Relaxed structures from a DFT study of interstitial O near the interface of SiO2 on the polar faces of GaN

They can include metastable forms and reference structures, such as a clean host or a free molecule. Learned potentials proposed many of the starting structures, and made any amorphous part.

A periodic cell (Ga79H6N75O74Si33, charge -2), relaxed in r2SCAN:
267
Lattice="11.4786 0 0 -0.4415 11.4701 0 0.483 -0.349 25.1699" pbc="T T T"
N 2.24 8.848 0.386
N 8.405 7.207 0.452
N 9.313 4.183 0.642
N 5.352 7.998 0.634
N 4.528 11.103 0.56
N 6.19 4.877 0.703
N 3.166 5.728 0.667
N 0.056 6.476 0.661
N 1.818 0.454 0.802
N 0.95 3.47 0.798
N 10.645 9.562 0.772
N 7.65 10.344 0.773
N 10.245 1.197 0.861
N 7.124 1.923 0.852
N 4.043 2.725 0.938
Ga 7.951 5.434 1.231
Ga 1.82 7.054 1.219
Ga 10.19 7.732 1.21
Ga 4.013 9.336 1.185
Ga 6.691 0.11 1.348
Ga 3.651 0.88 1.315
Ga 11.054 4.731 1.318
Ga 4.935 6.196 1.345
Ga 7.132 8.541 1.276
Ga 0.961 10.085 1.284
Ga 8.899 2.437 1.396
Ga 2.696 3.998 1.416
Ga 9.38 10.888 1.438
Ga 0.499 1.707 1.456
Ga 5.814 3.185 1.505
N 7.973 5.48 3.208
N 1.828 7.03 3.187
N 10.166 7.759 3.184
N 7.098 8.525 3.213
N 4.014 9.306 3.174
N 0.944 10.061 3.233
N 6.662 0.12 3.294
N 3.601 0.884 3.285
N 8.858 2.442 3.334
N 2.687 3.971 3.341
N 11.061 4.702 3.263
N 4.908 6.243 3.279
N 0.509 1.677 3.362
N 5.788 3.186 3.411
N 9.324 10.843 3.353
Ga 0.048 6.499 3.841
Ga 1.833 0.377 3.925
Ga 9.291 4.234 3.948
Ga 3.139 5.762 3.94
Ga 8.407 7.248 3.883
Ga 5.331 8.036 3.907
Ga 2.27 8.794 3.89
Ga 10.651 9.531 3.886
Ga 7.532 10.301 3.918
Ga 4.458 11.07 3.938
Ga 10.204 1.181 3.956
Ga 7.109 1.893 3.998
Ga 4.005 2.668 3.991
Ga 0.917 3.467 3.98
Ga 6.234 4.989 3.979
N 0.054 6.477 5.78
N 8.373 7.251 5.819
N 2.26 8.789 5.835
N 10.633 9.538 5.823
N 7.496 10.296 5.847
N 1.805 0.38 5.862
N 10.192 1.185 5.871
N 7.086 1.899 5.926
N 3.993 2.671 5.931
N 0.909 3.444 5.902
N 9.277 4.235 5.891
N 6.208 4.987 5.919
N 3.141 5.746 5.878
N 5.325 8.028 5.867
N 4.44 11.071 5.889
Ga 10.162 7.711 6.398
Ga 9.268 10.852 6.403
Ga 0.484 1.65 6.547
Ga 8.855 2.436 6.546
Ga 11.059 4.718 6.53
Ga 1.796 7.006 6.5
Ga 0.932 10.065 6.471
Ga 6.648 0.109 6.57
Ga 3.556 0.872 6.561
Ga 5.771 3.2 6.571
Ga 2.665 3.973 6.552
Ga 7.96 5.502 6.605
Ga 4.89 6.26 6.599
Ga 7.086 8.525 6.571
Ga 4.012 9.288 6.562
N 10.144 7.668 8.285
N 9.245 10.874 8.289
N 1.791 6.998 8.422
N 0.896 10.066 8.414
N 6.641 0.113 8.51
N 3.531 0.866 8.507
N 0.48 1.629 8.486
N 8.839 2.423 8.468
N 5.754 3.212 8.511
N 2.636 3.976 8.479
N 11.051 4.693 8.459
N 7.072 8.525 8.528
N 3.991 9.285 8.514
N 7.94 5.503 8.553
N 4.882 6.261 8.562
Ga 10.561 9.516 8.718
Ga 10.16 1.109 9.069
Ga 7.078 1.916 9.149
Ga 3.96 2.699 9.081
Ga 9.277 4.202 9.139
Ga 0.009 6.509 9.053
Ga 2.181 8.772 9.114
Ga 1.759 0.337 9.199
Ga 0.879 3.42 9.164
Ga 3.096 5.747 9.195
Ga 8.442 7.307 9.247
Ga 7.588 10.306 9.168
Ga 4.438 11.072 9.152
Ga 6.189 4.978 9.275
Ga 5.316 8.039 9.276
O 9.836 9.271 10.32
N 10.154 1.003 10.975
N 3.91 2.723 10.98
N -0.03 6.568 10.953
N 2.123 8.78 11.001
N 7.057 1.931 11.084
N 0.821 3.399 11.111
N 9.267 4.146 11.051
N 3.074 5.74 11.123
N 7.542 10.345 11.09
N 4.405 11.096 11.136
N 1.786 0.332 11.204
N 8.372 7.238 11.232
N 6.146 4.948 11.285
N 5.254 8.081 11.302
Ga 3.565 0.965 11.565
Ga 11.011 4.779 11.633
Ga 10.227 7.941 11.65
Ga 9.47 10.623 11.634
Ga 6.672 0.136 11.704
Ga 8.871 2.34 11.695
Ga 3.795 9.348 11.724
Ga 0.365 1.579 11.758
Ga 5.663 3.103 11.767
Ga 2.587 3.957 11.8
Ga 7.988 5.428 11.829
Ga 1.702 7.006 11.776
Ga 4.796 6.25 11.948
Ga 7.106 8.608 11.893
Ga 0.964 10.007 12.094
N 10.725 9.517 12.663
O 5.016 2.217 13.298
H 2.58 3.851 13.326
H 1.67 7.096 13.306
O 2.46 9.838 13.339
O 11.08 5.302 13.367
O 6.749 0.035 13.486
O 11.474 1.006 13.46
O 9.116 2.211 13.487
O 8.407 5.279 13.58
O 7.359 9.053 13.663
O 4.8 6.28 13.79
Si 10.065 1.156 14.265
Si 9.818 5.397 14.338
Si 7.272 10.531 14.325
O 8.775 11.217 14.447
Si 5.09 2.538 14.881
Si 2.764 9.536 14.93
O 6.203 3.726 15.037
O 3.354 8.061 15.079
Si 4.025 6.597 15.162
O 9.802 6.801 15.22
O 3.891 10.64 15.187
O 3.599 2.968 15.371
O 2.824 5.506 15.387
O 10.007 4.276 15.481
O 10.489 1.708 15.742
O 6.497 10.498 15.776
O 5.567 1.338 15.86
O 1.011 3.497 15.867
Si 2.54 4.024 15.977
O 1.549 9.677 16.002
O 7.569 5.806 16.139
Si 5.081 11.21 16.098
Si 10.929 3.193 16.209
Si 6.971 4.29 16.334
Si 8.75 6.92 16.428
O 4.943 6.674 16.539
O 8.389 8.504 16.675
O 8.019 3.219 16.942
O 10.615 9.96 16.897
Si 0.664 9.644 17.352
O 5.833 4.43 17.498
Si 9.153 9.653 17.536
O 2.818 4.114 17.552
O 4.621 10.857 17.611
O 10.509 3.296 17.798
O 8.255 10.981 17.836
Si 5.441 5.944 17.912
O 9.31 6.467 17.897
O 0.724 8.215 18.168
Si 8.95 3.197 18.274
O 1.193 10.805 18.389
O 6.758 6.519 18.718
Si 2.91 4.918 18.921
O 4.212 5.889 18.964
O 9.514 9.139 19.043
Si 5.098 -0.145 19.146
O 8.719 1.83 19.097
O 1.608 5.854 19.137
Si 8.287 6.035 19.084
Si 8.192 0.313 19.176
O 8.472 4.426 19.24
O 4.182 1.188 19.337
O 6.615 0.301 19.427
Si 1.113 7.348 19.498
Si 1.382 -0.092 19.893
O 3.063 3.728 19.99
O 1.76 1.469 20.096
O 4.182 10.044 20.052
O 2.344 8.119 20.204
Si 3.238 2.151 20.251
O 10.88 11.123 20.278
Si 9.654 10.083 20.359
O 8.713 6.739 20.472
O 8.355 11.02 20.483
O 11.356 7.117 20.555
Si 2.964 9.424 20.931
O 1.83 10.577 20.98
Si 9.94 7.388 21.293
O 9.817 8.987 21.52
O 3.933 2.206 21.703
O 5.304 0.026 22.321
O 3.24 8.957 22.472
Si 4.8 1.46 22.814
O 9.737 6.76 22.816
O 1.1 7.628 23.438
O 5.725 8.938 23.358
O 4.882 4.446 23.463
O 11.036 4.55 23.492
O 2.288 5.035 23.506
O 6.018 2.216 23.579
O 9.72 2.22 23.555
O 8.322 4.41 23.564
O 6.969 6.564 23.592
O 7.735 -0.255 23.742
O 1.072 1.189 23.681
O 4.257 6.884 23.737
O 8.323 8.638 23.718
Si 2.24 8.702 23.743
O 1.563 10.192 23.813
Ga 5.553 10.669 23.758
O 9.865 10.667 23.782
O 3.652 1.008 23.936
Ga 6.567 3.994 23.938
Ga 0.716 5.883 23.88
Si 8.529 7.054 23.873
Si 9.742 3.758 23.993
Si 3.738 5.365 24.043
Si 5.711 7.535 24.035
Ga 10.804 0.903 24.066
Si 2.251 0.266 24.217
Si 8.397 10.166 24.177
H 1.453 3.072 24.945
H 11.078 9.335 24.925
H 7.563 1.548 24.997
H 4.608 2.413 25.095

A periodic cell (Ga79H6N75O74Si33, charge +2), relaxed in r2SCAN:
267
Lattice="11.4786 0 0 -0.4415 11.4701 0 0.483 -0.349 25.1699" pbc="T T T"
N 2.296 8.85 0.412
N 8.457 7.202 0.492
N 4.585 11.115 0.577
N 9.375 4.188 0.676
N 6.244 4.888 0.728
N 3.217 5.738 0.695
N 0.112 6.486 0.693
N 5.406 8.012 0.658
N 1.882 0.469 0.816
N 1.004 3.48 0.821
N 10.703 9.57 0.801
N 7.712 10.356 0.82
N 10.304 1.197 0.88
N 7.186 1.932 0.872
N 4.1 2.734 0.95
Ga 8.009 5.434 1.242
Ga 1.875 7.065 1.231
Ga 10.247 7.741 1.221
Ga 4.067 9.349 1.183
Ga 3.711 0.892 1.311
Ga 11.112 4.744 1.334
Ga 4.99 6.207 1.346
Ga 7.19 8.55 1.288
Ga 1.022 10.099 1.283
Ga 6.75 0.121 1.351
Ga 8.964 2.439 1.403
Ga 2.752 4.005 1.418
Ga 0.555 1.715 1.458
Ga 5.872 3.192 1.501
Ga 9.445 10.898 1.459
N 8.043 5.496 3.236
N 1.886 7.05 3.222
N 10.236 7.78 3.22
N 7.17 8.541 3.245
N 4.079 9.325 3.193
N 6.733 0.134 3.318
N 3.665 0.902 3.3
N 11.129 4.727 3.3
N 4.97 6.261 3.296
N 1.009 10.08 3.256
N 0.568 1.692 3.382
N 8.932 2.45 3.361
N 5.854 3.198 3.421
N 2.749 3.987 3.358
N 9.398 10.857 3.39
Ga 1.896 0.399 3.914
Ga 9.357 4.245 3.94
Ga 3.2 5.779 3.923
Ga 0.109 6.524 3.857
Ga 8.483 7.264 3.886
Ga 5.398 8.056 3.885
Ga 2.337 8.818 3.882
Ga 10.723 9.55 3.896
Ga 7.609 10.321 3.919
Ga 4.526 11.09 3.919
Ga 10.272 1.19 3.972
Ga 7.178 1.91 3.984
Ga 4.071 2.687 3.97
Ga 0.981 3.48 3.971
Ga 6.301 5.003 3.952
N 0.116 6.518 5.844
N 1.873 0.412 5.877
N 10.264 1.189 5.921
N 7.162 1.927 5.935
N 4.063 2.701 5.934
N 0.973 3.463 5.917
N 9.348 4.25 5.908
N 6.285 5.008 5.913
N 3.205 5.772 5.89
N 8.468 7.274 5.854
N 5.406 8.054 5.875
N 2.338 8.822 5.862
N 10.717 9.566 5.87
N 7.591 10.326 5.882
N 4.517 11.101 5.899
Ga 10.236 7.769 6.431
Ga 9.361 10.86 6.444
Ga 6.727 0.141 6.53
Ga 3.626 0.906 6.521
Ga 0.557 1.675 6.546
Ga 8.927 2.454 6.532
Ga 5.842 3.223 6.53
Ga 2.73 3.992 6.514
Ga 11.126 4.735 6.5
Ga 4.968 6.277 6.532
Ga 1.878 7.042 6.477
Ga 7.17 8.549 6.529
Ga 4.098 9.321 6.521
Ga 1.014 10.104 6.459
Ga 8.031 5.517 6.566
N 10.218 7.771 8.391
N 1.009 10.121 8.441
N 9.362 10.851 8.39
N 6.731 0.153 8.501
N 3.606 0.911 8.489
N 0.553 1.666 8.528
N 8.919 2.445 8.483
N 5.825 3.24 8.497
N 2.695 4.005 8.472
N 11.117 4.727 8.463
N 4.969 6.277 8.524
N 1.886 7.053 8.461
N 7.177 8.55 8.515
N 4.104 9.327 8.525
N 8.011 5.522 8.551
Ga 10.704 9.562 8.812
Ga 4.032 2.729 9.036
Ga 0.08 6.531 8.96
Ga 2.303 8.856 9.039
Ga 10.236 1.14 9.08
Ga 7.149 1.959 9.111
Ga 0.947 3.462 9.15
Ga 9.346 4.227 9.104
Ga 3.21 5.748 9.095
Ga 7.638 10.343 9.11
Ga 4.518 11.15 9.081
Ga 1.863 0.402 9.198
Ga 6.252 4.992 9.22
Ga 8.503 7.296 9.196
Ga 5.436 8.039 9.164
O 10.434 9.732 10.656
N 3.962 2.784 10.934
N 0.114 6.579 10.885
N 10.197 1.128 11.007
N 9.333 4.236 11.049
N 7.109 1.984 11.074
N 3.19 5.779 11.099
N 2.291 8.872 11.062
N 7.622 10.359 11.055
N 4.484 11.169 11.089
N 1.894 0.411 11.249
N 0.883 3.464 11.161
N 8.502 7.279 11.199
N 5.425 8.067 11.209
N 6.179 4.984 11.281
Ga 1.861 7.06 11.291
Ga 4.083 9.372 11.462
Ga 6.736 0.185 11.645
Ga 11.074 4.825 11.597
Ga 3.696 1.063 11.675
Ga 8.904 2.448 11.665
Ga 5.697 3.131 11.725
Ga 0.438 1.636 11.764
Ga 2.675 3.986 11.78
Ga 7.996 5.454 11.781
Ga 7.225 8.619 11.841
Ga 9.328 10.886 11.77
Ga 4.889 6.311 11.923
Ga 10.278 7.544 11.925
N 10.774 9.443 12.125
Ga 1.131 10.138 12.064
O 10.711 5.997 13.142
O 4.897 2.1 13.211
H 2.709 3.969 13.307
O 6.708 -0.064 13.412
O 11.485 0.997 13.438
O 9.107 2.273 13.453
O 8.229 5.316 13.572
O 7.448 8.998 13.622
O 2.031 9.897 13.636
O 4.614 6.632 13.753
O 8.821 11.193 14.095
Si 10.058 1.209 14.195
Si 7.281 10.485 14.241
Si 9.62 5.579 14.317
Si 4.985 2.407 14.823
O 6.069 3.633 14.974
Si 2.557 9.596 15.094
O 10.167 4.333 15.151
Si 3.931 6.529 15.182
O 2.736 7.847 15.243
O 4.043 10.145 15.202
O 2.818 5.364 15.304
O 9.613 6.893 15.279
O 3.514 2.834 15.36
O 5.42 1.133 15.697
O 10.373 1.736 15.692
H 1.974 7.497 15.736
O 6.593 10.497 15.717
O 0.968 3.415 15.809
Si 2.49 3.904 15.993
Si 10.86 3.234 16.11
O 7.417 5.826 16.077
Si 5.105 11.04 16.077
Si 6.825 4.295 16.261
O 1.542 9.825 16.29
O 4.799 6.752 16.531
Si 8.557 6.955 16.501
O 7.933 3.281 16.838
O 8.232 8.526 16.791
O 10.501 9.926 16.875
O 5.659 4.458 17.382
O 2.71 4.129 17.544
Si 0.496 9.694 17.539
Si 9.057 9.677 17.607
O 4.635 10.805 17.591
O 10.38 3.444 17.65
O 8.14 10.99 17.845
Si 5.322 5.953 17.912
O 9.175 6.434 17.901
Si 8.848 3.238 18.199
O 0.635 8.196 18.183
O 0.912 10.846 18.588
O 6.649 6.502 18.69
Si 2.799 4.902 18.948
O 4.093 5.893 18.939
O 8.685 1.85 18.981
Si 5.026 -0.136 19.132
Si 8.172 6.014 19.116
O 9.537 9.256 19.1
Si 8.101 0.36 19.174
O 8.326 4.403 19.206
O 1.507 5.85 19.155
O 4.038 1.152 19.262
O 6.52 0.402 19.397
Si 1.034 7.351 19.546
O 2.994 3.702 19.978
O 4.124 10.049 20.027
Si 1.267 -0.063 20.124
O 2.282 8.135 20.192
O 1.707 1.481 20.277
Si 3.207 2.131 20.284
O 8.624 6.724 20.476
Si 9.555 10.146 20.476
O 8.25 11.084 20.485
O 11.264 7.168 20.575
O 10.79 11.173 20.603
Si 2.938 9.413 20.951
O 1.807 10.561 21.073
Si 9.841 7.391 21.319
O 4.049 2.214 21.646
O 9.622 8.975 21.561
O 5.351 0.026 22.324
O 3.27 8.912 22.459
Si 4.867 1.473 22.807
O 9.713 6.74 22.82
O 5.749 8.941 23.369
O 4.923 4.442 23.493
O 11.081 4.565 23.518
O 2.332 5.033 23.532
O 1.129 7.638 23.471
O 6.083 2.223 23.58
O 9.763 2.222 23.593
O 8.377 4.431 23.612
O 6.987 6.548 23.624
O 1.115 1.18 23.693
O 7.791 -0.261 23.777
O 4.288 6.891 23.77
O 8.335 8.617 23.808
Si 2.293 8.692 23.759
O 1.652 10.194 23.843
O 9.914 10.647 23.809
Ga 5.608 10.676 23.759
O 3.696 1.049 23.92
Ga 6.617 4.005 23.947
Ga 0.766 5.888 23.901
Si 8.545 7.028 23.917
Si 9.797 3.762 24.02
Ga 10.849 0.892 24.071
Si 3.781 5.367 24.064
Si 5.746 7.543 24.053
Si 2.313 0.278 24.221
Si 8.447 10.155 24.217
H 7.631 1.557 25.015
H 1.502 3.09 24.967
H 11.129 9.343 24.954
H 4.66 2.424 25.105

A periodic cell (Ga79H6N75O74Si33, charge -1, net moment 1 μB), relaxed in r2SCAN:
267
Lattice="11.4786 0 0 -0.4415 11.4701 0 0.483 -0.349 25.1699" pbc="T T T"
N 2.255 8.84 0.393
N 8.419 7.196 0.469
N 5.369 7.992 0.646
N 4.545 11.1 0.569
N 9.33 4.176 0.665
N 6.205 4.869 0.718
N 3.179 5.721 0.681
N 0.069 6.469 0.677
N 1.833 0.448 0.81
N 0.961 3.463 0.814
N 10.658 9.554 0.788
N 7.666 10.338 0.797
N 10.258 1.186 0.877
N 7.141 1.915 0.87
N 4.06 2.718 0.946
Ga 7.967 5.426 1.246
Ga 1.833 7.046 1.229
Ga 10.204 7.724 1.223
Ga 4.028 9.331 1.183
Ga 3.667 0.874 1.317
Ga 11.07 4.727 1.337
Ga 7.15 8.532 1.292
Ga 0.977 10.077 1.288
Ga 6.707 0.102 1.361
Ga 8.917 2.427 1.413
Ga 2.71 3.988 1.422
Ga 4.95 6.189 1.35
Ga 0.512 1.699 1.466
Ga 5.829 3.177 1.514
Ga 9.397 10.88 1.457
N 7.994 5.473 3.231
N 1.838 7.016 3.203
N 10.184 7.751 3.204
N 7.123 8.513 3.236
N 4.036 9.296 3.175
N 0.962 10.053 3.243
N 6.684 0.107 3.313
N 3.621 0.875 3.29
N 11.079 4.699 3.29
N 4.925 6.232 3.288
N 0.52 1.668 3.376
N 8.88 2.427 3.357
N 5.807 3.175 3.424
N 2.702 3.957 3.351
N 9.344 10.831 3.376
Ga 1.852 0.373 3.922
Ga 3.155 5.748 3.939
Ga 0.058 6.497 3.869
Ga 8.434 7.239 3.907
Ga 5.35 8.026 3.905
Ga 2.293 8.783 3.88
Ga 10.671 9.521 3.901
Ga 7.556 10.29 3.937
Ga 4.475 11.06 3.937
Ga 10.223 1.164 3.981
Ga 7.128 1.882 4.005
Ga 4.022 2.657 3.993
Ga 0.933 3.455 3.99
Ga 9.309 4.221 3.96
Ga 6.252 4.978 3.981
N 0.054 6.482 5.828
N 2.294 8.773 5.822
N 10.661 9.529 5.845
N 1.827 0.383 5.859
N 10.211 1.155 5.909
N 7.107 1.885 5.94
N 4.011 2.661 5.939
N 0.922 3.431 5.92
N 9.296 4.215 5.91
N 6.229 4.975 5.927
N 3.159 5.727 5.881
N 8.413 7.241 5.86
N 5.351 8.013 5.869
N 7.527 10.281 5.879
N 4.461 11.06 5.894
Ga 0.976 10.06 6.443
Ga 9.303 10.822 6.448
Ga 11.075 4.705 6.538
Ga 1.823 6.997 6.486
Ga 10.184 7.737 6.466
Ga 6.665 0.096 6.565
Ga 3.575 0.861 6.561
Ga 0.506 1.635 6.565
Ga 8.876 2.416 6.557
Ga 5.787 3.186 6.567
Ga 2.681 3.957 6.556
Ga 7.98 5.482 6.603
Ga 4.908 6.247 6.589
Ga 7.103 8.504 6.573
Ga 4.039 9.275 6.552
N 1.823 6.985 8.407
N 10.159 7.742 8.406
N 0.986 10.064 8.355
N 9.282 10.814 8.36
N 6.66 0.096 8.517
N 3.557 0.855 8.511
N 0.495 1.611 8.52
N 8.862 2.398 8.487
N 5.77 3.193 8.512
N 2.645 3.956 8.492
N 11.062 4.689 8.477
N 7.092 8.49 8.54
N 4.034 9.269 8.508
N 7.959 5.479 8.563
N 4.901 6.245 8.556
Ga 10.664 9.548 8.812
Ga 0.048 6.512 9.031
Ga 10.179 1.084 9.105
Ga 7.093 1.904 9.144
Ga 3.975 2.678 9.083
Ga 9.292 4.178 9.142
Ga 2.225 8.761 9.076
Ga 7.579 10.284 9.127
Ga 4.449 11.057 9.149
Ga 1.79 0.315 9.21
Ga 0.892 3.408 9.18
Ga 3.12 5.728 9.179
Ga 8.446 7.256 9.245
Ga 6.19 4.956 9.259
Ga 5.331 8.018 9.276
O 10.851 9.928 10.561
N 0.062 6.531 10.904
N 10.144 1.039 11.016
N 3.923 2.705 10.982
N 2.172 8.747 10.972
N 7.07 1.906 11.084
N 9.272 4.151 11.073
N 3.123 5.716 11.108
N 7.652 10.269 11.058
N 4.447 11.074 11.136
N 1.833 0.334 11.236
N 0.826 3.394 11.169
N 8.444 7.238 11.233
N 6.145 4.925 11.269
N 5.292 8.068 11.307
Ga 3.616 0.952 11.623
Ga 11.023 4.788 11.585
Ga 6.728 0.093 11.666
Ga 8.869 2.343 11.707
Ga 1.777 6.982 11.737
Ga 3.815 9.34 11.743
Ga 9.483 10.652 11.652
Ga 0.384 1.549 11.778
Ga 5.669 3.073 11.764
Ga 2.627 3.946 11.802
Ga 7.953 5.4 11.81
Ga 7.139 8.572 11.903
Ga 0.938 9.956 11.921
Ga 4.82 6.241 11.956
Ga 10.262 7.526 11.986
N 10.651 9.309 12.663
O 10.639 5.895 13.129
O 4.985 2.163 13.289
H 2.607 3.875 13.331
H 1.671 7.026 13.27
O 2.415 9.802 13.309
O 6.768 -0.036 13.441
O 11.417 0.883 13.446
O 9.08 2.18 13.498
O 8.173 5.268 13.609
O 7.399 9.002 13.671
O 4.799 6.316 13.795
Si 10.028 1.126 14.272
Si 9.583 5.533 14.319
Si 7.261 10.48 14.33
O 8.763 11.174 14.467
Si 5.05 2.501 14.877
Si 2.711 9.527 14.908
O 6.117 3.73 15.028
O 3.292 8.048 15.082
O 10.128 4.313 15.192
Si 4.002 6.603 15.163
O 3.845 10.63 15.171
O 9.62 6.873 15.252
O 3.564 2.916 15.383
O 2.831 5.476 15.356
O 10.461 1.747 15.715
O 5.567 1.307 15.837
O 1.006 3.496 15.8
O 6.449 10.456 15.752
Si 2.531 4.009 15.972
O 1.489 9.681 15.975
Si 10.914 3.25 16.109
O 7.462 5.841 16.144
Si 5.043 11.181 16.089
Si 6.877 4.314 16.319
Si 8.595 6.981 16.484
O 4.892 6.682 16.557
O 8.263 8.561 16.718
O 8.005 3.294 16.857
O 10.559 9.933 16.87
Si 0.615 9.64 17.339
O 5.768 4.428 17.506
Si 9.1 9.688 17.543
O 2.754 4.124 17.55
O 4.598 10.842 17.604
O 10.458 3.45 17.671
O 8.225 11.032 17.805
Si 5.373 5.944 17.934
O 9.218 6.51 17.908
O 0.687 8.209 18.146
Si 8.923 3.261 18.203
O 1.128 10.802 18.378
O 6.689 6.519 18.742
Si 2.843 4.912 18.933
O 8.729 1.879 19.004
O 4.144 5.886 18.977
O 9.463 9.181 19.046
Si 5.08 -0.133 19.136
Si 8.171 0.374 19.141
Si 8.221 6.05 19.11
O 8.422 4.441 19.21
O 1.544 5.851 19.153
O 4.143 1.185 19.312
O 6.591 0.366 19.384
Si 1.078 7.362 19.493
Si 1.356 -0.102 19.897
O 3.013 3.716 19.988
O 4.185 10.053 20.049
O 1.735 1.458 20.103
O 2.331 8.126 20.168
Si 3.213 2.14 20.252
O 10.862 11.117 20.311
Si 9.605 10.117 20.369
O 8.671 6.74 20.49
O 8.332 11.096 20.455
O 11.314 7.178 20.55
Si 2.961 9.417 20.916
O 1.825 10.567 20.963
Si 9.899 7.414 21.301
O 9.721 9.009 21.522
O 3.941 2.195 21.688
O 5.314 0.024 22.326
O 3.238 8.934 22.45
Si 4.807 1.46 22.811
O 9.732 6.77 22.817
O 1.105 7.624 23.449
O 5.721 8.937 23.37
O 4.894 4.444 23.475
O 11.041 4.554 23.507
O 2.298 5.029 23.52
O 6.027 2.215 23.578
O 9.73 2.215 23.577
O 8.336 4.412 23.587
O 6.973 6.555 23.603
O 1.079 1.18 23.692
Si 2.255 8.692 23.739
O 7.751 -0.262 23.759
O 4.263 6.882 23.753
O 8.317 8.627 23.756
O 1.592 10.187 23.816
Ga 5.567 10.671 23.764
O 9.877 10.653 23.801
O 3.66 1.015 23.938
Ga 6.579 3.99 23.948
Ga 0.728 5.878 23.893
Si 8.532 7.042 23.89
Si 9.756 3.753 24.013
Si 5.72 7.532 24.045
Ga 10.813 0.893 24.08
Si 3.748 5.361 24.055
Si 2.265 0.263 24.222
Si 8.41 10.157 24.199
H 11.086 9.326 24.942
H 7.586 1.539 25.014
H 1.459 3.068 24.96
H 4.627 2.408 25.102
